CoNi [P-3m1], neutral Ni vacancy, 36-atom cell
functional: PBEsol+DMFT
largest long-lived d-shell local moment in the paramagnetic state: 0.877 Bohr magnetons
max. instantaneous d moment: 1.655 Bohr magnetons

SnAuBa, (11-20)-oriented slab, about 12 Å thick
functional: TM
D(E) averaged from about 0.2 eV below to about 0.2 eV above EF: 0.611 states/eV per atom

Cu8Ge [I4/mmm], (100) surface, 11.4 Å film
functional: DFT (PBEsol)
work function: 4.49 eV

ordered AlAs0.5Sb0.5 [Pm, #6]
functional: hybrid DFT (HSE06)
calculated maximum bandgap in the neighbourhood of the Fermi energy: 1.311 eV
calculated gap between the highest occupied and lowest unoccupied levels: 1.311 eV